Calculated properties

compound & case & functional & remark & shortest O–Si bond length [Å] & longest O–Si bond [Å] \\
\hline
dried amorphous SiO2, with strained, exposed Si and 1.4 free OH per nm² & surface O atom (bonded to 3 Si; 3.7 Å below the adsorbate-free surface's top heavy atom) beside intact adsorbed TaCl5, coverage 0.69 per nm² & r2SCAN+rVV10 & one small patch, and a learned potential made the glass; the surface is metastable, as it has a lower form; at best metastable, as a reacted form is lower; a bond of the surface opens & 1.76 & 1.87 \\